Calculated properties

AlIn7P4As4 (Pm, no. 6), neutral aluminum antisite on the phosphorus site (site 3 of 4), 32-atom cell, from the pure elements by MACE-MPA-0 (machine-learned potential) => E_form 1.62 eV
MgSiO3 (Imm2, no. 44), neutral oxygen vacancy defect (site 4 of 4), 30-atom cell, from the pure elements by DFT-HSE06 (remark: doubtful: it includes the strain energy of another functional's geometry) => E_form 6.59 eV
In7Te (Fm-3m, no. 225), neutral indium antisite on the tellurium site, 32-atom cell, Te-rich by optPBE-vdW (remark: doubtful: it includes the strain energy of another functional's geometry) => E_form 0.39 eV
RhV3Hf2 (R-3m, no. 166), neutral vanadium antisite on the rhodium site, 24-atom cell, from the pure elements by DFT-HSE06 (remark: doubtful: it includes the strain energy of another functional's geometry) => E_form 2.36 eV
BiCu6O8 (Fm-3m, no. 225), neutral oxygen self-interstitial, 30-atom cell, from the pure elements by DFT (LDA) (remark: doubtful: it includes the strain energy of another functional's geometry) => E_form 0.61 eV
La4CSe3 (P2/c), neutral Se-on-C antisite, 32-atom cell, from the pure elements by PET-OMat-S (machine-learned potential) => E_form -3.54 eV
FeWNb14 (P4/mmm, no. 123), neutral niobium vacancy defect (site 5 of 5), 32-atom cell, from the pure elements by DFT-PBEsol => E_form 3.23 eV
Ti3Ru2 (P4/mmm), neutral Ru-on-Ti antisite (site 2 of 4), 40-atom cell, Ru-rich by PET-OMAD-S (machine-learned potential) => E_form -1.98 eV